{"compound": "gas-phase reaction WOF4(CO) → WOF4 + CO", "method": "ωB97M-V//PBE0-D3(BJ)", "remark": "this method missed its lab check", "bond dissociation enthalpy (BDE) at 298 K [kJ/mol]": 30.4, "ΔG_rxn at 298 K and 1 bar [kJ/mol]": -10, "ΔG_rxn at 500 K and 1 bar [kJ/mol]": -38, "ΔG_rxn at 700 K and 1 bar [kJ/mol]": -66}
{"compound": "β-trisilicon tetranitride", "system": "palladium-for-silicon substitution, net spin 1 μB at charge -3 and 0 μB at charge -4", "method": "r2SCAN meta-GGA", "remark": "an unsure charge correction", "ΔQ (-3/-4) [amu^½ Å]": 3.55, "peak atomic displacement for the -3/-4 charge-state pair [Å]": 0.30}
{"compound": "aqueous cleavage of the Si-O bond of SiH-O at a corner of the cage Si4O6, whose other corners bear H (a cluster model of hydrogen silsesquioxane) by OH⁻", "system": "3 further explicit waters, etchant at 1 mol/L, associative path", "method": "ωB97M-V/C-PCM//B3LYP-D4", "remark": "this method missed its lab check; in ωB97M-V/SMD it lies below a neighboring minimum, so is no barrier from that side", "ΔG(TS2, 2 H transfers) vs. separated reactants at 25 °C [kJ/mol]": 24.3}
{"compound": "Si(NH2)3(OSiH3) + H3PO4 = Si(NH2)3(OP(O)(OH)2) + SiH3(OH) (aqueous, forward reaction)", "system": "undissociated molecules at 1 mol/L in pure water, no explicit solvent", "method": "ωB97M-V/SMD//B3LYP-D4", "remark": "checked against only a few measurements", "reaction free energy at 25 °C [kJ/mol]": -27.8, "electronic energy difference ΔEel (products minus reactants) [kJ/mol]": -39.9}
{"compound": "N-substituted NbSi2(10-12) (Si-terminated, one Si → N, site depth 1.9 Å)", "system": "N relaxes off the site", "method": "rev-vdW-DF2", "N z-coordinate relative to the top atoms of the clean slab (positive towards vacuum) [Å]": -0.64, "deviation of the nitrogen atom from the regular lattice position [Å]": 1.29, "d_min(N–Si) [Å]": 1.88, "d_min(N–Nb) [Å]": 2.16, "q_Bader(N) [e]": -1.82, "maximum host-atom displacement [Å]": 0.14}
{"compound": "amorphous In-Ga-Zn oxide (In:Ga:Zn = 1:1:2)", "system": "O atom (bonded to 2 In, 1 Ga and 1 Zn; 2.87 Å from the defect) at interstitial H (charge -1; as a hydroxyl; nearest metals Ga at 2.3 Å, Zn at 2.4 Å, Zn at 2.5 Å, Zn at 2.5 Å and In at 3.1 Å)", "method": "LAK on r2SCAN geometries", "remark": "such values missed their lab check; a learned potential made the glass; it may ionize in a larger cell; metals trap two of the electrons, and in HSE06 such forms are almost never as stable as charge +1", "¹⁷O C_Q [MHz]": 1.39}
{"compound": "gas-phase dissociation IrCp(CO)2⁻ → Ir(CO)2 + Cp⁻", "method": "ωB97M-V//ωB97X-D3(BJ)", "remark": "not checked against measurements", "reaction energy for dissociation at 0 K [eV]": 2.31}
{"compound": "Al(N(CH3)2)2Cp adsorbed on Al-terminated γ-TiAl(110)", "method": "RPBE//rev-vdW-DF2", "remark": "the same calculation in rev-vdW-DF2 missed its lab check", "E_form vs. Al(N(CH3)2)2Cp(g) [eV]": -0.76, "energy of formation from Al(s), CH4(g), NH3(g) and H2(g) [eV]": 10.20}
{"compound": "tantalum heminitride", "space_group": "P-3m1, #164", "system": "random distribution of nitrogen vacancies, 12.1 per 100 lattice sites, or 36% of the N sites", "method": "r2SCAN on PBEsol geometries", "remark": "a cell changed shape, which a film might not allow", "approximate percentage of the projected density of states at EF on Ta atoms [%]": 96, "approximate percentage of the projected density of states at EF on N atoms [%]": 4}
{"compound": "otherwise H-passivated Si(001)-(2×1) surface", "system": "band of the symmetric Si-H stretch of SiH2 bonded to Ge and Si (one mode per cell) at the reacting site after the step Si2H6(g) → Si2H5* + H* (at the two atoms of one dimer (bare Si and bare Ge)), 2.4 nm² cell", "method": "r2SCAN+rVV10", "remark": "not checked against measurements; this method's intensities are noisy on Si and Ge, and weak ones by twofold or more; the product may have lower forms", "IR band intensity per simulation cell (electric field along the surface normal) [km/mol]": 1.8}
{"compound": "gaseous SbOF2", "system": "name: difluorooxoantimony", "method": "CCSD(T)//ωB97X-D3(BJ)", "remark": "not checked against measurements", "ionization energy without geometry relaxation [eV]": 11.67, "electron affinity (vertical) [eV]": 3.60, "adiabatic electron affinity [eV]": 3.96, "negative-ion vertical detachment energy [eV]": 4.31}
{"compound": "one adsorbed Ir atom at a B-type step (triangular microfacet) of Ir(111) with an alternating Ir–Sn step edge", "method": "transition-state theory on RPBE with r2SCAN+rVV10's prefactor", "remark": "the same calculation in r2SCAN+rVV10 missed its lab check on barriers; the adatom is metastable, as it's lower once it enters or rearranges the surface; the added element's arrangement is assumed", "Γ_edge per path for hops along the step foot at 25 °C [s⁻¹]": 0.088, "Γ_edge per path for hops along the step foot at 100 °C [s⁻¹]": 43, "Γ_edge per path for hops along the step foot at 250 °C [s⁻¹]": 50000, "Γ_edge per path for hops along the step foot at 400 °C [s⁻¹]": 2.5e+06}
{"compound": "bare Pt(111) surface", "system": "reaction Mo(NtBu)2(NMe2)2 → C12H29MoN4* + H* (by C-H scission; Mo(NtBu)2(NMe2)2 = bis(tert-butylimido)bis(dimethylamido)molybdenum), 1.07 nm² cell, gas at 10 Pa", "method": "transition-state theory on rev-vdW-DF2//r2SCAN+rVV10", "remark": "this method missed its lab check on sticking probabilities; its electronic state is in doubt; with estimated vibrations", "Arrhenius activation energy of the reaction from the adsorbed state at 250 °C [eV]": 0.60, "log10 of the surface reaction rate constant relative to the adsorbed state, k in s⁻¹, T = 250 °C": 7.3, "log10 of the rate constant of the reverse reaction in s⁻¹ at 250 °C": 2.2, "log10 of the fraction of impinging molecules that react at 250 °C": 0.0}
{"compound": "reaction Al(NH2)3(g) + e⁻ → Al(NH2)2⁺(g) + NH2(g) + 2e⁻", "method": "r2SCAN-D4//ωB97X-D3(BJ)", "remark": "not checked against measurements", "reaction threshold energy from thermochemistry at 0 K [eV]": 11.09}
{"compound": "a-GaZnO (Ga:Zn = 2:1)", "system": "O atom (bonded to 3 Ga; 2.22 Å from the defect) at an O vacancy holding one H (charge -1; as H on metal; the missing O was bonded to 3 Ga; nearest metals Ga at 1.4 Å, Ga at 1.6 Å, Ga at 2.2 Å, Ga at 3.4 Å and Zn at 3.4 Å)", "method": "r2SCAN meta-GGA", "remark": "not checked against measurements; a learned potential made the glass; metals trap two of the electrons, and in HSE06 such forms are almost never as stable as charge +1; without the cell's charged background, about 0.2 eV higher per unit of positive charge; with the core hole its sign may differ", "initial-state ΔBE(O 1s) vs. the O mean in the defect-free film [eV]": 0.30, "initial-state oxygen 1s core-electron binding energy minus that of the same atom without the defect [eV]": -0.34}
{"compound": "electron ionization of gaseous SnH2(OH) with neutral loss of SnH2 to leave OH⁺ and 2 free electrons", "method": "PBE0-D3(BJ)//ωB97X-D3(BJ)", "remark": "not checked against measurements", "reaction threshold energy from thermochemistry at 0 K [eV]": 15.67}